Computed values

* MgHgZnTe3 (magnesium mercury zinc telluride) (P3m1), neutral mercury antisite on the zinc site, 24 atoms per supercell, pure elements as reference: DFT (LDA) (remark: doubtful: it includes the strain energy of another functional's geometry) formation energy 0.23 eV
* Pt5TlSi (platinum thallium silicide) (P4/mmm), neutral thallium vacancy, 28-atom supercell, +2.25% in-plane biaxial strain, (001)-oriented in the ordered crystal's frame, pure-element reservoirs: DFT-PBE (remark: doubtful: it includes the strain energy of another functional's geometry) formation energy 1.64 eV
* InGaS3 (indium gallium sulfide) (R3c), neutral sulfur self-interstitial, 30 atoms per supercell, pure elements as reference: MACE-MPA-0 (machine-learned potential) formation energy 1.00 eV
* Br2CuO2Sr2 (I4/mmm), neutral bromine vacancy, 35 atoms per supercell, pure elements as reference: r2SCAN+D3(BJ) (remark: doubtful: it includes the strain energy of another functional's geometry) formation energy 2.85 eV